{"compound": "clean W(110)", "system": "Mo(CO)6 adsorbed on a full inhibitor layer of 3-hexyne (bound by hexyne → C6H9* + ½ H2; 3.4 per nm²), less one molecule per cell,, 1.48 nm² supercell", "method": "r²SCAN+rVV10", "remark": "the adsorbed molecule has taken so much charge that it has all but reacted", "minimum C(molecule)–W(surface) distance [angstrom]": 2.02, "height of the precursor Mo atom above the topmost heavy atom of the undisturbed layer [angstrom]": -1.6, "Bader net charge of the adsorbate [e]": -3.73}